[r2SCAN+rVV10] Si(111) terminated with one H per outermost Si atom, etch step Cl2(g) → Cl (on a further Si) + Cl (on a further Si), with the surface's Si-Si and Si-Si parted, and Si-H formed (the first reaction of Cl2 near the Ge-Si back bond of (*Si)GeCl3), 1.15 nm² cell (remark: not checked against measurements): E_ads before reaction (negative = bound) = -0.27 eV, energy of reaction, separated reactants to product = -0.84 eV
[a collision-limit estimate on CCSD(T)//PBE0-D3(BJ)] the gas-phase reaction RhBr2 → RhBr + Br (remark: not checked against measurements; spin-orbit coupling is treated only roughly; the program warned about an electronic state): log10 of the upper limit to the high-pressure-limit rate constant (s⁻¹) at 200 °C = -11.4, log10 of the upper limit to the high-pressure-limit rate constant (s⁻¹) at 300 °C = -6.6, log10 of the upper limit to the high-pressure-limit rate constant (s⁻¹) at 400 °C = -3.1
[r2SCAN ΔSCF on r2SCAN+rVV10 geometries] (101)-oriented α-cristobalite SiO2 with a single-silanol surface concentration of 4.9 × 10¹⁴ cm⁻², O atom (in C9H17N2O3Ti; bonded to C and O) of the adsorbed product of the step O-Ti(C5H5)(NMe2)2* + O3 → O-Ti(NMe2)2(C5H5O3)* (earlier: TiCp(NMe2)3 binds at O-H and loses NMe2 as HNMe2), coverage 0.61 per nm² (remark: its lab check passed, but had no case like this; the product may have lower forms; less sure, as electrons probably drifted into a level that the hole pulls down): O 1s BE (vs. E_vac of the adsorbate-free surface, one-point calibration to experiment) = 539.15 eV, O 1s binding energy shift relative to the substrate peak = 1.18 eV, final-state contribution to the O 1s core-level shift relative to the substrate peak = -0.63 eV
[PBEsol (partly with r2SCAN force constants) + T-matrix and Boltzmann transport] wurtzite InN (P63mc, #186), Si_{In} defect, charge +1, no free-carrier scattering, 1e20 defects/cm³, averaged over directions (remark: the same calculation in r2SCAN missed its lab check on dopants that give free carriers; the defect's scattering is probably a little low; the host's gap nearly or wholly closes in this functional): LTC at 300 K with a 20 nm boundary MFP = 9.21 W/m·K, LTC at 300 K with a 100 nm boundary MFP = 19.6 W/m·K, LTC at 300 K with a 1000 nm boundary MFP = 37.0 W/m·K
[RPBE] Mn diffusion along the Σ7 (111) twist grain boundary in fcc Cu (remark: the same calculation in r2SCAN missed its lab check): relative energy of substitutional Mn, referenced to the most stable Mn state there = 0.00 eV, relative energy of the substitutional Mn–vacancy pair on Cu sites, referenced to the most stable Mn state there = 0.21 eV
[HSE06 on r2SCAN+rVV10 geometries] polar orthorhombic (Pca21) Hf0.75Zr0.25O2 with Ca on 3.12% of the cation sites and compensating vacancies on 1.56% of the O sites, stress-free, one quasi-random Hf23Zr8CaO63 cell, uniform polarization reversal through the tetragonal structure: calculated electronic band gap (at the transition state) = 5.53 eV
[r2SCAN] HfB2 (P6/mmm, #191), Ca_{Hf} defect: Ca Bader charge = 1.17 e, Ca site moment, m(Ca) = 0 Bohr magnetons, relaxation volume ΔV_rel = 4.2 Å³, shortest calcium-boron distance = 2.53 angstrom, shortest calcium-hafnium distance = 3.14 angstrom
[r2SCAN] V2AlC (P63/mmc, #194), MAX-phase structure, in tension along [2-1-10], other stresses relaxed: elastic modulus E in the small-strain limit = 311 GPa
[TASK on r2SCAN geometries] beryllium-doped AlAs (F-43m) with a dopant concentration of 3.4×10²⁰ atoms/cm³ (1.56% of the aluminum replaced), periodic array of neutral dopants, at the undoped r2SCAN lattice, no spin-orbit coupling (remark: not checked against measurements): dopant-induced VB edge shift (host-core reference) = 0.061 eV, unfolded spectral weight of the valence band maximum = 96 %, Be-projected weight of the valence-band edge = 0.7 %, energy shift of the bottom of the conduction band on doping, with the cores of the host atoms lined up = 0.037 eV, spectral weight retained by the conduction band edge = 100 %, Be contribution to the conduction band minimum = 0.4 %
[HSE06 on r2SCAN geometries] amorphous In-Ga-Zn-O (In:Ga:Zn = 4:1:1), In atom (bonded to 6 O; 3.08 Å from the defect) at an O vacancy (charge +2; the missing O was bonded to 2 In and 1 Zn; nearest metals Zn at 1.9 Å, In at 1.9 Å, In at 2.3 Å, In at 3.1 Å and In at 3.2 Å) (remark: such values missed their lab check, which had only other elements; a learned potential made the glass): ¹¹⁵In NQCC (C_Q) = 259 MHz
[harmonic transition-state theory on r2SCAN+rVV10//rev-vdW-DF2] the reaction MoH2(EtCp)2* → MoH(EtCp)2* + H* on Mo(110) precovered with 9.1 O per nm², 1.75 nm² cell (remark: the same calculation in rev-vdW-DF2 missed its lab check on clean surfaces' barriers; may be too fast, as any rise to the separated fragments isn't counted): base-10 logarithm of the reaction probability per incident gas molecule at 300 °C, if not blocked by the layer = 0.0
[r2SCAN] BP (F-43m, #216), Cu_i at the 30° P-core Shockley partial, Burgers vector 1/6⟨112⟩, line along ⟨110⟩, glide plane (111), core structure: glide set, with its core atoms paired along the line, one defect per 12.8 Å of line: nearest-neighbor distance of Cu at the dislocation core, charge state -1 = 2.09 angstrom, Löwdin atomic charge of Cu at the dislocation core (defect charge state -1) = 0.88 e, core-centre distance of the minimum-energy site, charge -1 = 0.4 angstrom, excess Voronoi cell volume in the defect-free core at its preferred segregation site (charge state -1) = 3.8 %
[r2SCAN on HSE06 geometries] wurtzite GaN, F_{i}–Be_{Ga} complex, charge -1, spin 1/2, about Cs symmetry, nucleus: Ga with 4 N at 1.92 to 1.96 Å, 1.92 Å from the atom with the most spin, mean of 2 alike (remark: the isotropic part lacks core polarization; in a test radical the isotropic part was over 25% off the all-electron value): Fermi contact term for ⁶⁹Ga = -49.8 MHz, b(⁶⁹Ga) (axial hf term, A∥ = a + 2b) = 1.03 MHz
[r2SCAN] non-crystalline In-Ga oxide of metal composition In:Ga = 2:1, O atom (bonded to 1 In and 2 Ga at 1.85 to 2.09 Å), defect-free, quenched sample 3 (remark: such values missed their lab check; a learned potential made the glass): nuclear quadrupole coupling constant C_Q of ¹⁷O = 6.05 MHz, asymmetry parameter η of the electric field gradient tensor = 0.22
[rev-vdW-DF2] Al(CH3CH(CH2)CH3)3 adsorbed on Al/Cu-terminated θ-CuAl2(101) (remark: some starts fell apart, so it may be short-lived): minimum bond length from adsorbed-species aluminum to surface copper = 2.77 angstrom, minimum Al-Al bond length between adsorbate and surface = 2.99 angstrom, r_max(Al–C), adsorbate-internal bonds = 2.04 angstrom, longest carbon-carbon bond length in the adsorbate = 1.54 angstrom
[ωB97M-V//r2SCAN+rVV10] otherwise clean AlN(10-10), reaction H* + H* → H2(g) (recombinative desorption) at two top atoms that face each other across a trough (Al-H and N-H), 1.23 nm² cell (remark: r2SCAN+rVV10 missed its lab check on barriers): activation energy = 1.27 eV, reverse activation energy from the adsorbed products = 0.12 eV, overall activation energy, largest rise from any state to a later one, with desorption included = 1.41 eV
[PBEsol + non-self-consistent spin-orbit coupling on rescaled r2SCAN geometries] AuAl2 (Fm-3m), free-standing 1.04 nm thick (111) film, 9 atomic layers, both faces Al-terminated and cut 0.87 Å above the next Au layer: N(EF) = 0.558 states/(eV atom)
[r2SCAN ΔSCF] non-crystalline In-Ga oxide of metal composition In:Ga = 1:5, O atom (neighbours Ga at 1.83 Å (which has 3 O), Ga at 1.87 Å (4 O), In at 2.22 Å (5 O); 2.12 Å from the defect) at an O vacancy holding one H (charge +1; as H on metal; the missing O was bonded to 1 In and 2 Ga; nearest metals Ga at 1.6 Å, Ga at 2.0 Å, In at 2.5 Å, Ga at 3.3 Å and Ga at 3.6 Å) (remark: not checked against measurements; a learned potential made the glass; without the cell's charged background, about 0.2 eV higher per unit of positive charge): ΔEB(O 1s) with respect to the pristine-film O average = 0.29 eV
[PBEsol on HSE06 geometries] monoclinic HfO2, Zr_{Hf}–Ca_{Hf} complex, charge -1, spin 1/2, about C1 symmetry, nucleus: Ca with 7 O at 2.20 to 2.39 Å, part of the defect, 2.36 Å from the atom with the most spin (remark: this charge is never the stable one; the isotropic part lacks core polarization): a_iso for calcium-43 = -6.22 MHz, anisotropic ⁴³Ca hyperfine constant b (A∥ = a + 2b) = -2.42 MHz
[HSE06 on r2SCAN geometries] amorphous In-Zn oxide (In:Zn = 1:3), O atom (bonded to 1 In and 3 Zn at 1.92 to 2.13 Å), defect-free, quenched sample 7 (remark: such values missed their lab check; a learned potential made the glass): nuclear quadrupole coupling constant C_Q of ¹⁷O = -2.08 MHz
[HSE06] Mg3CdTe4 (P-43m), Ag on Cd's site, an ordered alloy: ZPL (e⁻ capture at q = 0) = 2.23 eV, relaxation energy E_rel (electron capture, initial charge 0) = 0.24 eV, average phonon energy for electron capture in charge state 0 = 24 meV, Huang–Rhys factor (lower bound) for electron capture in the 0 charge state = 10.1, classical electron capture barrier for charge state 0 = 4.04 eV, PL peak position for radiative electron capture by the 0 charge state = 1.98 eV
[r2SCAN molecular dynamics] single WSe2 sheet, one impact of a neutral 25 eV Ar atom, incident along the normal, aimed at a point 0.1 Å from the middle of the widest gap between the top atoms, on a line that passes 1.81 Å from Se at the top and 1.94 Å from Se at the top, slab at 0 K, depths below the host's highest atom, negative above it (remark: one trajectory, not a mean): potential energy gain after 1.2 fs = -0.02 eV, potential energy gain after 7.1 fs = 0.11 eV, potential energy gain after 13.1 fs = 0.92 eV, potential energy gain after 19.2 fs = 3.98 eV, potential energy gain after 26.1 fs = 10.62 eV, potential energy gain after 27.7 fs = 12.12 eV
[HSE06 on r2SCAN geometries] one extra Sc atom in organosilicate glass (SiCOH) with a 1:1 methyl:Si ratio, charge +1, mean over cells (remark: not checked against measurements; the glass is a bond-switching model; a lower path may be missing; a saddle is unconfirmed; charge or spin leaves the guest in some cells): Em for migration 10 Å away from the lowest-energy site = 4.44 eV
[rev-vdW-DF2] reaction SiF* → F* + Si* on Si-terminated NbSi2(10-12) precovered with 13.7 Si per nm², 1.53 nm² cell (remark: this method missed its lab check on clean surfaces' barriers; the layer has a lower arrangement that the search missed; the surface itself rearranges): change in apparent activation energy relative to the clean surface, both measured from the gas phase = -0.26 eV